compound & space group & functional & electrical resistivity along the a axis at 300 K [μΩ-cm] & ρ_c(300 K) [μΩ-cm] \\
\hline
Sc3MgCu2 & P4/mmm & r2SCAN & 37 & 44 \\